Calculated properties

Crystal & Space group & System & Theory & Remark & Solution energy at the highest saddle point, relative to bulk Co [eV] \\
\hline
Nb & Im-3m, cubic & Co$_{\mathrm{i}}$ diffusion & r²SCAN & not checked against measurements & 2.11 \\